Simulation summary

With r2SCAN+U shifted to the HSE06 gap, we obtain for Ca1 F6 V1 in P-1 a refractive index n (λ → ∞) of 1.50, an ε_inf of 2.26, a refractive index at a wavelength of 589 nm of 1.52, a long-wavelength birefringence of 0.018, a double refraction for 589 nm light of 0.019 and an Abbe's number of 41.